- C (Fd-3m), Be on C's site next to Si on C's site, charge -1, spin 1/2, about C3v symmetry, nucleus: Si with 3 C at 1.75 Å and 1 Be at 1.86 Å, part of the defect and with the most spin: DD-PBE0 on HSE06 geometries integrated spin magnetization in the atom's Voronoi volume 0.285 electrons
- a-Ga-Zn-O (cation ratio Ga:Zn = 1:2), O atom (bonded to 1 Ga and 3 Zn; 3.51 Å from the defect) at an O vacancy (charge +2; the missing O was bonded to 1 Ga and 3 Zn; nearest metals Zn at 2.3 Å, Zn at 2.8 Å, Zn at 3.3 Å, Zn at 3.3 Å and Zn at 3.6 Å): r2SCAN (remark: such values missed their lab check; a learned potential made the glass; includes a lasting rearrangement of the glass) nuclear quadrupole coupling constant C_Q of ¹⁷O 2.92 MHz, ηQ 0.43
- gaseous RuCl2(CO)4, name: tetracarbonyldichlororuthenium: G0W0@ωB97X-D3(BJ)//ωB97X-D3(BJ) (remark: not checked against measurements) EB of occupied level 7 (numbered from the HOMO, degenerate levels grouped) 11.8 eV, EB of occupied level 8 (numbered from the HOMO, degenerate levels grouped) 12.0 eV, EB of occupied level 9 (numbered from the HOMO, degenerate levels grouped) 12.2 eV, EB of occupied level 10 (numbered from the HOMO, degenerate levels grouped) 15.8 eV, EB of occupied level 11 (numbered from the HOMO, degenerate levels grouped) 17.2 eV, EB of occupied level 12 (numbered from the HOMO, degenerate levels grouped) 17.6 eV
- alpha-Al2O3 (R-3c), F_O–C_O center, charge +1, spin 1, about C1 symmetry, nucleus: O with 4 Al at 1.86 to 1.98 Å, 2.72 Å from the atom with the most spin: HSE06 (remark: the ground state is unsure) smallest-magnitude principal value of the ¹⁷O hyperfine tensor -8.67 MHz, intermediate-magnitude principal value of the ¹⁷O hyperfine tensor -8.78 MHz, largest-magnitude principal value of the ¹⁷O hyperfine tensor -18.6 MHz, core contribution to the ¹⁷O Fermi contact term 2.32 MHz
- SrF2(111), reaction Sr* + 2 F* + HCOOH(g) → Sr vacancy + SrF(HCOO)(g) + HF(g) at a top Sr atom (originally bonded to 7 F), 1.29 nm^2 surface supercell: HSE06-D3(BJ)//r2SCAN+rVV10 (remark: r2SCAN+rVV10 missed its lab check on which materials etch) overall reaction energy per removed atom 6.22 eV
- a-In-Zn-O (cation ratio In:Zn = 1:2), O atom (bonded to 1 In and 3 Zn at 1.96 to 2.23 Å) (the lower in coupling of 2 such), pristine, quenched model 4: LAK on r2SCAN geometries (remark: such values missed their lab check; a learned potential made the glass; the sign means little, as η is near 1) nuclear quadrupole coupling constant C_Q of ¹⁷O 2.16 MHz
- SiO2 (P41212), decohesion between adjacent (001) planes, α-cristobalite structure, cut between atomic planes 0.79 Å apart, with O outermost on both sides: r2SCAN unrelaxed E_sep (opening δ = 0.15 Å) 0.252 J/m², unrelaxed E_sep (opening δ = 0.3 Å) 0.831 J/m², unrelaxed E_sep (opening δ = 0.45 Å) 1.545 J/m², unrelaxed E_sep (opening δ = 0.6 Å) 2.277 J/m², unrelaxed E_sep (opening δ = 0.8 Å) 3.178 J/m², unrelaxed E_sep (opening δ = 1.05 Å) 4.100 J/m²
- bare β-Si3N4(0001), etch step CF4(g) → CF2 (on 1 N) + 2 F (each on 1 Si), with the surface's Si-N formed (CF4 breaking its C-F bond), 1.50 nm² cell: r2SCAN+rVV10 (remark: the surface is metastable, as it has a lower form) ΔZPE of activation from the adsorbed state -0.06 eV, zero-point energy correction to the transition-state energy, relative to the separated reactants -0.03 eV, zero-point correction to the adsorption energy before reaction 0.03 eV, ZPE correction to the reaction energy (separated reactants → product) 0.04 eV
- diamond cubic Si (Fd-3m), Ni_i–Sn_Si center, charge +1, spin 1/2, about Cs symmetry, nucleus: Ni with 5 Si at 2.26 to 2.38 Å and 1 Sn at 2.52 Å, part of the defect and with the most spin: r2SCAN on HSE06 geometries (remark: transition-metal guests' couplings missed their lab check; sensitive to the k-mesh; the orbital term is left out, and may be large) ⁶¹Ni anisotropic hyperfine coupling (A∥ − A_iso)/2 15.4 MHz
- amorphous oxide with a metal composition of In:Ga:Zn = 1:4:1, In atom (bonded to 5 O; 3.96 Å from the defect) at an O vacancy (charge +2; the missing O was bonded to 3 Ga; nearest metals Ga at 1.7 Å, Ga at 2.3 Å, Ga at 2.3 Å, Ga at 3.4 Å and Ga at 3.6 Å): r2SCAN (remark: such values missed their lab check, which had only other elements; a learned potential made the glass) QCC C_Q for In-115 206 MHz, ηQ 0.44
- substitutional potassium on an tantalum site in a-TaC, averaged over the different sites: RPBE on r2SCAN geometries (remark: not checked against measurements; a learned potential made the glass; only 1 site gave a value; sites were chosen for an easy hop of the host's atom) migration energy for exchange with a neighbouring Ta vacancy 0.38 eV
- a-In-Zn-O (cation ratio In:Zn = 1:3), O atom (bonded to 1 In and 3 Zn; 2.95 Å from the defect) at an O vacancy with one H 3.7 Å away (charge -1; as H on metal; the missing O was bonded to 4 Zn; the metals nearest to the vacant site are Zn at 1.3 Å, Zn at 1.7 Å, Zn at 1.7 Å, Zn at 2.8 Å and In at 3.3 Å): HSE06 on r2SCAN geometries (remark: such values missed their lab check; a learned potential made the glass; it may ionize in a larger cell; metals trap two of the electrons, and in HSE06 such forms are almost never as stable as charge +1; includes a lasting rearrangement of the glass) nuclear quadrupole coupling constant C_Q of ¹⁷O -1.52 MHz
- GaAl3P4 (P-43m), Ge_Al center, ordered alloy, chemical potentials referenced to the elemental phases: HSE06 (remark: not checked against measurements) midgap formation energy 1.40 eV, ground-state defect charge for EF − EV = Eg/2 1 e, formation energy in the +1 charge state with the Fermi level at the valence band maximum 0.25 eV
- interstitial H near SiO2 on Si-strained Si0.75Ge0.25(110), in Si0.75Ge0.25, 2.2 Å from interface 1, bonds to 2 Si in charge state +1, to 1 Si in charge state -1: r2SCAN (remark: one site in one model; the same calculation in HSE06 missed its lab check) disproportionation energy U_eff for 2 D^q → D^(q+1) + D^(q−1), q = 0 0.46 eV
- Si-Si bond of the silicon cluster model SiH3-SiH3 undergoing oxidation by HO2⁻ in aqueous solution, with 1 more explicit water and 1 M etchant, oxidation over multiple steps: PBE0-D3(BJ)/SMD//B3LYP-D4 (remark: this method missed its lab check; with so few waters the separated reactants lie too high, so the etchant seems too reactive) ΔGRC relative to isolated reactants (T = 25 °C) 29.6 kJ/mol, Gibbs free energy of the intermediate (bond intact) relative to the separated reactants at 25 °C 12.1 kJ/mol, free energy of the second transition state (formation of the Si-O bond with cleavage of the Si-Si and O-O bonds) with respect to the isolated reactants at 25 °C 29.8 kJ/mol, Gibbs free energy change from the separated reactants to the product complex at 25 °C -486.7 kJ/mol
- NbC (Fm-3m), Rh diffusion by exchange with a vacancy, on the C sublattice, in a pair with one C vacancy: r2SCAN net Bader charge of the Rh atom in the transition state -0.98 e, transition-state rhodium magnetic moment 0 Bohr magnetons, transition-state relaxation volume 16.7 Å³, minimum Rh-C distance at the transition state 2.06 Å, minimum Rh-Nb distance at the transition state 2.44 Å